Calculated properties

CoRuAl (P3m1) by DFT (LDA) => density of states within about 0.2 eV of the Fermi energy 1.014 states/eV per atom, spin polarization near the Fermi level -28.82 %, largest local magnetic moment (spin contribution) 1.558 Bohr magnetons
Al1 C1 Y1 (Cmcm) by DFT (r2SCAN) => density of states within about 0.2 eV of the Fermi energy 0.125 states/eV per atom
Cr1 N3 V1 Zr1 (P3m1), (0001) in-plane biaxial strain of +0.75% by DFT (PBEsol) => density of states within about 0.2 eV of the Fermi energy 0.477 states/eV per atom, spin polarization near the Fermi level -4.25 %, largest local magnetic moment (spin contribution) 2.257 Bohr magnetons, magnetocrystalline anisotropy energy E_MCA (positive favors an easy axis) 0.003 meV atom⁻¹, magneto-crystalline anisotropy energy (MAE) per volume (positive values favour an easy axis) 0.047 MJ/m³, μ_orb of the most magnetic element -0.024 Bohr magnetons
Ag3 In1 (I4/mmm), ε = +1.6% along [001], all other strain components zero by DFT (LDA) => density of states within about 0.2 eV of the Fermi energy 0.308 states/eV per atom, average Fermi velocity 12.06 10⁵ m/s
Cu1 Ni2 Te6 (C2/m) by r²SCAN+rVV10 => density of states within about 0.2 eV of the Fermi energy 0.552 states/eV per atom
Cu4 Mn1 Se1 Te3 (Cm) by DFT (PBEsol) => density of states within about 0.2 eV of the Fermi energy 0.362 states/eV per atom, spin polarization near the Fermi level 57.77 %, largest local magnetic moment (spin contribution) 3.290 Bohr magnetons
B4 W1 (Immm), +1.12% [100]/[010] shear strain by DFT (PBEsol) => density of states within about 0.2 eV of the Fermi energy 0.083 states/eV per atom, E(ε) − E(0) 1.003 meV atom⁻¹, shear stress component 3.392 GPa
Hf1 S2 Se2 Ta1 (C2/m), (100) in-plane biaxial strain of -1.5% by HSE06+D3(BJ) => density of states within about 0.2 eV of the Fermi energy 0.245 states/eV per atom
FeNiMn2O6 (R3), on the lattice of FeNiTi2O6 by vdW-DF-C09 => density of states within about 0.2 eV of the Fermi energy 0.612 states/eV per atom, spin polarization near the Fermi level -99.07 %, largest local magnetic moment (spin contribution) 3.785 Bohr magnetons
Au1 Ni3 Se1 (Pm-3m) by DFT (r2SCAN) => density of states within about 0.2 eV of the Fermi energy 0.601 states/eV per atom, elastic stiffness c11 289.0 GPa, elastic stiffness c12 35.46 GPa, elastic stiffness c44 -11.93 GPa
RuGe (C2/m) by rVV10 => density of states within about 0.2 eV of the Fermi energy 0.762 states/eV per atom
Au1 Pd1 V1 (Pmmm), -2% strain applied along the [001] axis by OFR2 => density of states within about 0.2 eV of the Fermi energy 0.732 states/eV per atom
Ga2 La1 Pt1 (Cmmm), (010) in-plane biaxial strain of -4.5% by DFT (PBEsol) => density of states within about 0.2 eV of the Fermi energy 0.585 states/eV per atom, average of the two in-plane principal stresses (tension taken as positive) -8.727 GPa
CmSe₂ (Fm-3m) by PBEsol+U => density of states within about 0.2 eV of the Fermi energy 0.806 states/eV per atom, average Fermi velocity 4.607 10⁵ m/s, spin polarization near the Fermi level -13.06 %, largest local magnetic moment (spin contribution) 6.820 Bohr magnetons
1T-HfTe₂, -0.8% strain applied along the [11-20] axis by DFT (LDA) => density of states within about 0.2 eV of the Fermi energy 0.291 states/eV per atom, average Fermi velocity 4.407 10⁵ m/s, E(ε) − E(0) 0.466 meV atom⁻¹, uniaxial stress σ (positive in tension) -0.650 GPa
Co2NiCu3Sn2 (Pm), +1% uniaxial strain along [001] by DFT (r2SCAN) => density of states within about 0.2 eV of the Fermi energy 0.546 states/eV per atom, spin polarization near the Fermi level -30.55 %, largest local magnetic moment (spin contribution) 1.606 Bohr magnetons
Ga1 Hf2 N1 (R-3m), -1.5% strain applied along the [11-20] axis by optB88-vdW => density of states within about 0.2 eV of the Fermi energy 0.342 states/eV per atom, average Fermi velocity 5.115 10⁵ m/s
Ca1 La1 Te4 Y2 (P2/m), -0.8% strain applied along the [001] axis by r²SCAN+SOC => density of states within about 0.2 eV of the Fermi energy 0.526 states/eV per atom
Hf3 S1 Se3 Te2 (Cm), ε = -2.25% along [010], all other strain components zero by DFT (LDA) => density of states within about 0.2 eV of the Fermi energy 0.141 states/eV per atom
InBi (P63/mmc) by DFT (PBEsol) => density of states within about 0.2 eV of the Fermi energy 0.555 states/eV per atom, average Fermi velocity 8.440 10⁵ m/s
As1 C2 Cr4 Ge1 (P-6m2) by DFT (PBEsol) => density of states within about 0.2 eV of the Fermi energy 0.859 states/eV per atom
Eu1 Pd4 Sn4 Sr1 (P4mm) by DFT (PBEsol) (remark: doubtful) => density of states within about 0.2 eV of the Fermi energy 0.996 states/eV per atom
Ta3W2Mo3 (Immm), +2.4% uniaxial strain along [010], other dimensions held by OFR2 => density of states within about 0.2 eV of the Fermi energy 0.490 states/eV per atom
IrCoCu2Al6 (P3m1) by mBEEF => density of states within about 0.2 eV of the Fermi energy 0.251 states/eV per atom